{"compound": "anatase TiO2", "system": "Mn at an interstitial site (Mn_i), in the lowest form on its migration path", "method": "r2SCAN meta-GGA", "remark": "not checked against measurements", "relaxation volume at charge +3, Fermi level at the top of the valence band [Å3]": 10.5, "relaxation volume in charge state +3 with the Fermi level at the conduction band minimum [Å3]": 8.8}
{"compound": "the reaction SiIOCH(CH2N(CH3)2)(CH3)* → SiOCH(CH2N(CH3)2)(CH3)* + I* on Ni/Si-terminated NiSi(111)", "method": "rev-vdW-DF2", "remark": "this method missed its lab check", "energy barrier for the surface reaction from the adsorbed initial state [eV]": 0.03}
{"compound": "bare IrO2(110)", "system": "etch step CH3F(g) → CH3 (on 1 O) + F (on 1 Ir) (CH3F breaking its C-F bond), 1.20 nm² cell", "method": "r2SCAN+rVV10", "remark": "not checked against measurements", "pre-reaction adsorption energy, negative for a bound state [eV]": -1.13, "reaction energy with the separated reactants as the zero of energy [eV]": -2.49}
{"compound": "monoclinic HfO2", "system": "Ti at an interstitial site (Ti_i), net spin 0 μB at charge +4 and 1 μB at charge +3", "method": "HSE06 hybrid DFT", "remark": "such barriers missed their lab check, and real ones can be far lower", "activation barrier for capture of an electron at charge +4, Marcus model [eV]": 0.89}
{"compound": "(111)-oriented Si surface capped with H atoms", "system": "reaction SnCl4(g) + H* → SnCl3* + HCl(g) (exchange with a surface group; the two bonds swap partners) at a surface Si atom, 1.15 nm² cell", "method": "HSE06-D3(BJ)//r2SCAN+rVV10", "remark": "not checked against measurements", "adsorption energy prior to reaction (negative values indicate binding) [eV]": -0.49}
{"compound": "gas-phase reaction MoCp2Cl2 → MoCpCl2 + Cp", "method": "RPBE//PBE0-D3(BJ)", "remark": "not checked against measurements", "ΔrH(298 K) [kJ/mol]": 176.1}
{"compound": "B interstitial in the (211) twin boundary of WSi2 with the C11b structure", "system": "one solute atom per 0.85 nm²", "method": "r2SCAN meta-GGA", "remark": "not checked against measurements", "ΔW_sep per solute atom (Rice-Wang), as-cleaved solute site, negative for embrittlement [eV]": -0.35, "change in work of separation per unit area (solute left in its as-cleaved position) [J m-2]": -0.07, "free-surface segregation energy from an interstitial site in bulk WSi2 (negative if bound), solute left where the cleavage finds it [eV]": -2.46}
{"compound": "SiC", "space_group": "F-43m", "system": "in shear on (111) along [11-2], other stresses relaxed", "method": "DFT (PBEsol)", "remark": "not checked against measurements; another distortion may set in much earlier", "engineering shear strain at peak shear stress [%]": 42}
{"compound": "AlH3Br(ads) + TiBr3(ads) → TiHBr3(ads) + AlH2Br(ads) on Al-terminated γ-TiAl(110)", "method": "rev-vdW-DF2", "remark": "this method puts whole depositions too far uphill; a bond is so stretched that an adsorbate may be little more than its pieces", "reaction energy for separately adsorbed reactants and products [eV]": -0.25}
{"compound": "HfN", "space_group": "Fm-3m", "system": "O trapped at a vacancy of N", "method": "r2SCAN+rVV10 on rescaled r2SCAN geometries", "remark": "not checked against measurements", "log10 of the vacancy concentration per host atom required to trap 50% of the O at 100 °C": -48.9, "log10 of the vacancy concentration per host atom required to trap 50% of the O at 400 °C": -27.4, "log10 of the vacancy concentration per host atom required to trap 50% of the O at 800 °C": -17.5}
{"compound": "ZnGaInO4", "space_group": "P2/m", "system": "Li substitutional on Zn (LiZn), Ga and Zn ordered in rows, charge +1, spin 1, about C1 symmetry, nucleus: Ga with 5 O at 1.87 to 2.13 Å, 1.91 Å from the atom with the most spin", "method": "PBEsol on HSE06 geometries", "remark": "the isotropic part lacks core polarization", "⁶⁹Ga isotropic hyperfine coupling [MHz]": -35.0, "⁶⁹Ga anisotropic hyperfine parameter b (A∥ = a + 2b) [MHz]": -0.47}
{"compound": "transition state in the aqueous oxidation of the Si-Si bond of Si(OH)3-SiH3 (a cluster model of silicon) by Cl2", "system": "3 further explicit waters, etchant at 1 mol/L, one-step oxidation; at this point: 2 Si-Cl bonds form, Si-Si breaks and Cl-Cl breaks", "method": "B3LYP-D4/C-PCM", "Si-Si bond distance (bond to the leaving group) [Å]": 2.538, "magnitude of the unstable-mode frequency [cm-1]": 215, "internuclear distance of the nascent Si–Cl bond [Å]": 2.978, "entering group–reaction centre–leaving group angle [deg]": 58}
{"compound": "amorphous In-Zn-O with In:Zn = 1:3", "system": "Zn atom (bonded to 4 O; 2.99 Å from the defect) at an O vacancy (charge 0; the missing O was bonded to 2 In and 2 Zn; nearest metals Zn at 1.5 Å, In at 1.9 Å, In at 2.4 Å, Zn at 2.6 Å and Zn at 3.0 Å)", "method": "r2SCAN meta-GGA", "remark": "such values missed their lab check; a learned potential made the glass; it may ionize in a larger cell; includes a lasting rearrangement of the glass", "⁶⁷Zn quadrupole coupling C_Q (eQV_zz/h) [MHz]": -13.9, "asymmetry parameter η of the electric field gradient tensor": 0.75}
{"compound": "initially bare Si0.5Ge0.5(100), with buckled dimers (p(2×2)), after adsorbing 8.2 Br per nm²", "system": "reaction 1/2 Br2(g) → Br(surface), 1.23 nm² cell", "method": "RPA@PBEsol//r2SCAN+rVV10", "remark": "r2SCAN+rVV10 missed its lab check on metals; a rebuilt layer, which a real surface needn't reach; one random arrangement of the alloy", "avg. reaction energy, zero to current coverage [eV]": -1.77}
{"compound": "the reaction SiO* → O* + Si* on Al-terminated θ-CuAl2(001)", "method": "optB88-vdW//rev-vdW-DF2", "remark": "not checked against measurements", "reaction energy for separately adsorbed reactants and products [eV]": -1.24}
{"compound": "gaseous CoO2⁻", "system": "quintet, anion of: cobalt dioxide", "method": "PBE0-D3(BJ)//ωB97X-D3(BJ)", "remark": "the triplet is spin-contaminated, so the true gap may differ much", "triplet energy relative to the quintet (without ZPE) [eV]": 0.46}
{"compound": "formation of Mo(HCOO)(OH)Cl2 from MoO2Cl2 and HCHO via gas-phase addition", "method": "CCSD(T)//ωB97X-D3(BJ)", "remark": "not checked against measurements; its basis overbinds saddles with such heavy atoms, so the barrier is probably too low", "enthalpy change from the isolated reactants to the transition state of step 1 of 2 on the S = 1 surface at 298 K [kJ/mol]": 263.8}
{"compound": "S substituting for Si at the coincidence interface of tetragonal MoSi2(110) with N-terminated wurtzite AlN(000-1)", "system": "substituting on the most compressed Si site, one solute atom per 0.71 nm², matched at 4:9 surface cells, rotated by 0.1°, AlN strained by -2.8% and -3.1%", "method": "r2SCAN meta-GGA", "remark": "not checked against measurements; an idealized interface, with no sites tried inside the AlN", "energy change on moving the solute from a substitutional site in bulk MoSi2 to the segregation site [eV]": -1.18}
{"compound": "monoclinic (P21/c) ZrO2", "system": "clamped to the polar phase's (101) plane at +3% biaxial strain, in its own lowest orientation", "method": "r2SCAN meta-GGA", "remark": "not checked against measurements", "shortest axis of the pseudocubic unit cell [Å]": 5.040, "bpc (apc ≤ bpc ≤ cpc) [Å]": 5.175, "largest pseudocubic lattice parameter [Å]": 5.224}
{"compound": "one Cu atom on free-standing monolayer 1T-PtSe2 with one Se vacancy in the upper face", "method": "HSE06+rVV10 on r2SCAN+rVV10 geometries", "remark": "not checked against measurements; the highest hop lies on one face, not in the crossing", "ΔE‡ for downward passage through the sheet, relative to the landing site on the upper face [eV]": 1.61, "penetration barrier from below, relative to the landing site [eV]": 0.95}
{"compound": "CFI⁻ + CF2 channel of dissociative attachment to C2F3I in the gas phase", "system": "parent molecule: trifluoroiodoethylene", "method": "B2GP-PLYP-D3(BJ)//ωB97X-D3(BJ)", "remark": "not checked against measurements", "thermochemical threshold at 0 K [eV]": 2.21}
{"compound": "Ge", "space_group": "Fd-3m", "system": "Bi replacing Ge at the coherent twin interface with (111) twin plane, charge 0, with its carrier, as in a heavily doped crystal, relative to its site in the bulk", "method": "r2SCAN (VASP)", "remark": "not checked against measurements", "E_seg (hexagonal stacking, 1.2 Å from the fault midplane) [eV]": -0.077, "site energy ΔE in a cubic (ABC) stacking environment, 2.1 Å from the central plane of the planar defect [eV]": -0.057, "site energy ΔE in a cubic (ABC) stacking environment, 4.5 Å from the central plane of the planar defect [eV]": 0.012, "site energy ΔE in a cubic (ABC) stacking environment, 5.3 Å from the central plane of the planar defect [eV]": 0.001}
{"compound": "bare AlN(10-10) surface", "system": "reaction AlCl3(g) → AlCl2* + Cl* (dissociative adsorption; AlCl2 goes to the N atom and Cl to the Al atom) at two bonded surface atoms (bare Al and bare N), 1.23 nm² cell", "method": "RPBE//r2SCAN+rVV10", "remark": "not checked against measurements", "adsorption energy prior to reaction, negative for binding [eV]": -2.86, "reaction energy with the separated reactants as the zero of energy, to the product [eV]": -3.04}
{"compound": "EtOH adsorbed on fluorinated bixbyite Y2O3(111), with 3.1 bridging F per nm²", "system": "coverage 0.52 per nm², intact", "method": "r2SCAN+rVV10", "surface deformation energy [eV]": 0.14, "distortion energy of the adsorbate, E_dist,ads [eV]": 0.04, "interaction energy between the deformed adsorbate and the deformed surface [eV]": -1.44, "dispersion component of the adsorption energy from the nonlocal correlation functional [eV]": -0.21}
{"compound": "wurtzite GaN with La on 16.7% of the cation sites", "system": "stress-free, one quasi-random Ga40La8N48 cell", "method": "r2SCAN+rVV10", "(Z*11 + Z*22)/2 of Ga, mean, with axis 3 along c [e]": 2.69, "mean transverse (Born) effective charge Z*T of Ga for displacement and polarization along c [e]": 2.79, "(Z*11 + Z*22)/2 of La, mean, with axis 3 along c [e]": 3.88, "mean transverse (Born) effective charge Z*T of La for displacement and polarization along c [e]": 4.08, "(Z*11 + Z*22)/2 of N, mean, with axis 3 along c [e]": -2.89, "mean transverse (Born) effective charge Z*T of N for displacement and polarization along c [e]": -3.00}
{"compound": "polar orthorhombic (Pca21) HfO2 with Te on 3.12% of the cation sites", "system": "stress-free, one quasi-random Hf31TeO64 cell, single domain, axis 1 the long one and 3 along the polarization as counted from fluorite", "method": "HSE06 hybrid DFT", "remark": "not checked against measurements", "elastic stiffness C11 [GPa]": 372, "elastic stiffness C22 [GPa]": 410, "elastic stiffness C33 [GPa]": 403, "elastic stiffness C23 [GPa]": 130, "elastic stiffness C13 [GPa]": 106, "elastic stiffness C12 [GPa]": 143}
{"compound": "fluorite-type In2Pt", "system": "r2SCAN structure", "method": "LAK", "ρ₀λ figure of merit in the constant-mean-free-path approximation [×10⁻¹⁶ Ω m²]": 9.58}
{"compound": "gas-phase reaction CH3C(NH)NH2 → CH3CN + NH3", "method": "transition-state theory on ωB97M-V//PBE0-D3(BJ) with Lindemann falloff", "remark": "this method missed its lab check on main-group rates", "log10 of the pressure-dependent rate constant in s⁻¹ at 300 °C and 100 Pa of N2": -11.2}
{"compound": "α-MoO3 (010), clean surface", "system": "ligand transfer O* + BBr3 → O-BBr2* + Br*, which hands Br to a top Mo atom (originally bonded to 6 O), 1.29 nm² cell", "method": "HSE06-D3(BJ)//r2SCAN+rVV10", "remark": "not checked against measurements; a higher saddle may lie on the way; the saddle covers only part of the step; the slab may be too thin", "transition-state energy relative to the final state, ETS − EFS [eV]": 0.31}
{"compound": "dissociative electron ionisation of an isolated Ru(CO)4(PH3) molecule into Ru(CO)3(PH3)⁺, neutral CO and 2 outgoing electrons", "method": "r2SCAN-D4//ωB97X-D3(BJ)", "remark": "not checked against measurements", "thermochemical threshold at 0 K [eV]": 8.67}
{"compound": "activated complex through which MoBr4 and AlH3 exchange ligands in the gas phase to form MoHBr3 and AlH2Br", "system": "triplet path", "method": "ωB97X-D3(BJ)", "net spin population (α − β) on the first reactant moiety": 1.97}
{"compound": "reaction of Hf(OH)3-NHHf(OH)3 (a model cluster for the oxidized hafnium nitride surface) with H2O2 in water that breaks the Hf–N bond without O–O cleavage", "system": "3 further explicit waters, etchant at 1 mol/L, a path on which the metal first binds the new group", "method": "LC-ωPBE-D3(BJ)/SMD//B3LYP-D4", "remark": "this method missed its lab check; the change with temperature is unreliable; the metal has fewer neighbors than in many solids, so may react far more easily than its film; the metal may hold too few waters; ωB97M-V's barriers on metals are below measured ones; forms with a further bridge, which can be much lower, were left out", "lg(k/s⁻¹) per bond from Eyring theory at 80 °C and c(etchant) = 1 mol/L": 3.5}